Calculated properties

Calculations on Li7Si2O6(AsO4) (space group Cm, no. 8) (element: Li, temperature: 800, vacancies: 2) with PET-MAD, by classical dynamics (remark: an upper limit) yield a log₁₀ of the lithium self-diffusion coefficient (or its upper limit) from molecular dynamics with a universal machine-learning potential at 800 K with 2% of Li sites vacant of -6.91 cm²/s and a log σ_ion (or upper bound) for Li from uMLIP MD at T = 800 K and 2% Li-site vacancy concentration of -1.79 S/cm.